Simulation summary

## NH2/NH-terminated β-Si3N4(0001) (6.0 NH2 nm⁻², 6.0 NH nm⁻²), band of the rock of CH3 bonded to N (mixed with the N-C stretch of CH2 bonded to C and N; rock of CH3 bonded to C; the higher in wavenumber of 2 such; one mode per cell) at the reacting site after the step N-Hf(NH2)(NEtMe)2* + NH3 → N-Hf(NH2)2(NEtMe)* + HNEtMe (earlier: Hf(NEtMe)4 binds at N-H and loses NEtMe as HNEtMe, then NH3 replaces the grafted group's NEtMe with NH2, releasing HNEtMe), cell area 1.5 nm²
PBEsol results
remark: not checked against measurements; the product may have lower forms
IR intensity per cell from the dynamic dipole normal to the surface: 8.8 km/mol

## O vacancy with added S near the amorphous HfO2/amorphous InGaZnO4 interface, 0.0 Å from interface 1 on the amorphous HfO2 side
r2SCAN results
remark: one site in one model; shallow levels aren't counted; the defect moves or rebonds away from this site; includes a wider rearrangement of the stack; a more oxidized form may be more stable
energetically favored charge state with the Fermi level at the top of the valence band of amorphous InGaZnO4: 6 e
stable charge state at the CBM of amorphous InGaZnO4: 2 e

## GaMe3 adsorbed on amorphous Ta2O5 with 4.7 OH per nm², coverage 0.79 per nm², intact
r2SCAN+rVV10 results
remark: one small patch, and a learned potential made the glass; the surface is metastable, as it has a lower form
net Bader charge of the adsorbate: -0.01 e
vacuum level shift ΔE_vac due to adsorption: 0.58 eV

## amorphous In-Ga-Zn oxide (In:Ga:Zn = 3:1:2), In atom (with a share of the trapped electrons; neighbours O at 2.20, 2.26, 2.28, 2.40 and 2.59 Å; nearest metal In at 2.90 Å; 2.02 Å from the defect) at an O vacancy (charge 0; the missing O was bonded to 4 In; nearest metals In at 2.0 Å, In at 2.1 Å, In at 2.2 Å, In at 2.6 Å and Ga at 3.5 Å)
r2SCAN ΔSCF results
remark: not checked against measurements; a learned potential made the glass; includes a lasting rearrangement of the glass
In 3d BE shift vs. mean In BE of the defect-free film: -0.19 eV

## gas-phase CH3CH2I activation by IrH(CO)3 through oxidative addition to yield IrH(C2H5)I(CO)3
CCSD(T)//ωB97X-D3(BJ) results
remark: the same calculation in ωB97M-V missed its lab check on activation energies; backside and radical paths weren't searched; its basis overbinds saddles with such heavy atoms, so the barrier is probably too low
enthalpy barrier at 298 K with respect to the free reactants on the singlet potential energy surface: 100.8 kJ mol⁻¹

## amorphous gallium-zinc oxide (1:1 Ga:Zn), O atom (bonded to 2 Ga and 1 Zn at 1.81 to 1.95 Å) (the lower in coupling of 2 such), sample 7, generated by quenching, no defect introduced
r2SCAN with semicore states results
remark: such values missed their lab check; a learned potential made the glass
oxygen-17 quadrupolar coupling C_Q: 4.28 MHz

## In-Ga-Zn oxide (amorphous, 1:2:1 metal atomic ratio), O atom (bonded to 1 In and 2 Ga at 1.85 to 2.20 Å), sample 6, generated by quenching, no defect introduced
LAK on r2SCAN geometries results
remark: such values missed their lab check; a learned potential made the glass
oxygen-17 quadrupolar coupling C_Q: 2.50 MHz

## HCOOH* → HCOO* + H* on Cp-precovered Rh(211) (1.7 Cp/nm²), surface cell area 1.78 nm²
r2SCAN+rVV10//rev-vdW-DF2 results
remark: the same calculation in rev-vdW-DF2 missed its lab check on clean surfaces' barriers; the search may have missed a lower arrangement of the layer; the slab's lower magnetic state isn't used; the clean surface's cell may differ in width
difference in gas-referenced transition-state energy between the covered and clean surfaces (covered − clean): -0.03 eV

## substitutional Ti on an Al site with added H near the amorphous Al2O3/amorphous InGaZnO4 interface, 1.3 Å from interface 1 on the amorphous Al2O3 side
r2SCAN results
remark: one site in one model; shallow levels aren't counted; the passivant doesn't stay bonded at the defect; its depth differs with its charge
only stable charge state within the gap of amorphous InGaZnO4: 2 e

## Si0.75Ge0.25(110)/SiO2 interface with Si0.75Ge0.25 pseudomorphically strained to Si, Si dangling bond (backed by three Si, a centre of the Pb family) with added Cl near the interface, 1.0 Å from interface 1 on the Si0.75Ge0.25 side
r2SCAN results
remark: one site in one model; the site was built around H, so may be tight; a lower structure may be missing; not checked against measurements
binding energy of Cl relative to a free Cl atom (positive if bound), charge state 0 before and after binding: 3.88 eV
chlorine binding energy referenced to the free atom (Fermi energy at the Si0.75Ge0.25 valence-band maximum, positive if favourable): 3.88 eV
Cl binding energy Eb (free-atom reference, positive if bound, EF at Si0.75Ge0.25 midgap): 3.88 eV
chlorine binding energy referenced to the isolated atom in the n-type limit (Fermi energy at the CBM of Si0.75Ge0.25, positive if favorable): 3.73 eV

## gaseous Ru(SiH2ClO)ClF4
ωB97X-D3(BJ) results
remark: spin-contaminated; a species has a lower, rearranged form
permanent dipole moment: 5.53 D

## Cu(Me-amd) adsorbed on Al/Cu-terminated η2-CuAl(001) (axes b < c < a), Me-amd: N,N'-dimethylacetamidinate
r2SCAN+rVV10//rev-vdW-DF2 results
remark: the same calculation in rev-vdW-DF2 missed its lab check on binding energies
free energy of adsorption with harmonic vibrational contributions at 200 °C and 10 Pa: -3.34 eV
free energy of adsorption with harmonic vibrational contributions at 300 °C and 10 Pa: -3.02 eV
free energy of adsorption with harmonic vibrational contributions at 400 °C and 10 Pa: -2.70 eV

## Si0.5Ge0.5(100) surface with OH bound to the Si atom and H to the Ge atom of each dimer, on alternating sides of the row, surface Si atom (bonded to O, Si and Ge, and to Cl of the adsorbate; 1.5 Å below the adsorbate-free surface's top heavy atom) beside reacted Cl2 (split into Cl (on Ge) and Cl (on Si)), 0.82 nm⁻² coverage
r2SCAN ΔSCF on r2SCAN+rVV10 geometries results
remark: one random arrangement of the alloy; other products may be lower
BE(Si 2p3/2) relative to E_vac of the surface prior to adsorption (single-line experimental calibration): 105.35 eV
silicon 2p3/2 core-electron binding energy shift (ΔCEBE) from the same level in the substrate: 1.71 eV
Si 2p3/2 CLS in the initial-state approximation, relative to the substrate peak: 1.05 eV
final-state (screening) contribution to the Si 2p3/2 binding energy shift from the substrate line: 0.66 eV

## bare bixbyite In2O3(111), ligand transfer O* + COF2 → O-COF* + F*, which hands F to a top In atom (originally bonded to 5 O), 1.78 nm² cell
rev-vdW-DF2//r2SCAN+rVV10 results
remark: not checked against measurements; a barrierless path may exist; a higher saddle may lie on the way; the saddle covers only a later part of the step; the saddle covers only part of the step
energy barrier for the back reaction: 0.00 eV

## third transition state in the aqueous cleavage of the Si-O bond of Si(OH)3-OGe(OH)3 (a cluster model of SiGe's oxide) by H2F3⁻, 3 further explicit waters, etchant at 1 mol/L, associative path; at this point: Si-O breaks and H transfer
B3LYP-D4/C-PCM results
r(Si–O_leaving): 2.212 Å
absolute value of the imaginary frequency: 115 1/cm

## monoclinic ZrO2(001) carrying 7.5 bridging OH groups per nm², etch step *Zr + *OH + HF(g) + NH3(g) → *Zr-F + H2O(g) + NH3(g) (HF turning OH into H2O, with NH3 as the proton's relay), 1.07 nm² surface cell
r2SCAN+rVV10 results
remark: the saddle covers only a later part of the step
zero-point correction to the activation barrier (from the start of the path): -0.11 eV
vibrational zero-point correction to the saddle-point energy relative to the infinitely separated reactants: 0.13 eV

## monoclinic hafnia (No. 14), hafnium-site barium next to hafnium-site titanium, charge -1, spin 1/2, about C1 symmetry, nucleus: Ti with 6 O at 1.85 to 2.18 Å, part of the defect, 2.97 Å from the atom with the most spin
DD-PBE0 on HSE06 geometries results
remark: transition-metal guests' couplings missed their lab check; this charge is never the stable one
isotropic HFCC of titanium-47: 2.52 MHz
dipolar hyperfine constant T for ⁴⁷Ti (A∥ = a_iso + 2T): 0.28 MHz

## interstitial O2 in amorphous In-Zn-O (In:Zn = 2:1), Fermi level at the bottom of the conduction band, with O2 gas as the reference state
HISS results
remark: a learned potential made the glass; not checked against measurements, and a related check on crystals missed; without dispersion
standard deviation of the defect formation energy over void-adjacent sites (q = 0): 0.37 eV

## P vacancy-H complex in the near-interface region of Al2O3 on In-terminated (001) InP, 2.0 Å below interface 1 on the InP side, top Al2O3/cation-terminated InP(001) interface
HSE06 results
remark: one site in one model; includes a wider rearrangement of the stack; not checked against measurements
binding energy of H relative to a free H atom (positive if bound), charge state +1 before and after binding: 1.29 eV
binding energy of H relative to a free H atom (positive if bound), charge state 0 before and after binding: 2.45 eV
hydrogen binding energy referenced to the isolated atom in the n-type limit (Fermi energy at the CBM of InP, positive if favorable): 2.39 eV

## RuAl (ruthenium aluminide) (No. 221), calcium diffusing by the vacancy mechanism, on the Al sublattice, in a pair with one Al vacancy
PBEsol on r2SCAN geometries results
remark: not checked against measurements; the vacancy wasn't relaxed in its final electronic state; in the lowest pair an atom of Ru has filled the Al vacancy and left its own site empty
impurity–vacancy binding energy (positive if attractive): 0.69 eV

## tetragonal (P42/nmc) ZrO2 with Sn on 6.25% of the cation sites, clamped to the polar phase's (001) plane at -2% biaxial strain, in its own lowest orientation, one quasi-random Zr30Sn2O64 cell
r2SCAN+rVV10 results
volume per cation site: 33.56 Å³
mean of the two in-plane normal stresses (positive in tension): -2.4 GPa

## Si(111), with one H on each top Si atom, etch step (*Si)3Si(OH) + H2O(g) + NH3(g) → (*Si)2Si(OH)2 + *SiH + NH3(g) (H2O breaking the Si-Si back bond, with NH3 as the proton's relay), 1.15 nm² cell
r2SCAN+rVV10 results
newly formed Si–O bond distance in the product state: 1.66 Å
newly formed Si–H bond distance in the product state: 1.49 Å

## gas-phase dissociation CoCp(C2Me2)⁺ → CoCp⁺ + MeC≡CMe, C2Me2: 2-butyne
ωB97M-V//ωB97X-D3(BJ) results
remark: not checked against measurements
fragmentation energy at 0 K: 2.12 eV

## cubic BAs (F-43m), Si on B's site next to a vacancy of B, charge -2, atom: As with 3 B at 2.07 Å, 2.0 Å from the defect
r2SCAN ΔSCF results
remark: such values missed their lab check; one k-point can split like atoms by about 0.3 eV
As 3d BE shift vs. pristine crystal: -2.16 eV
initial-state As 3d binding-energy shift with respect to the pristine crystal: -2.13 eV
final-state contribution to the As 3d core-level shift relative to the perfect crystal: -0.03 eV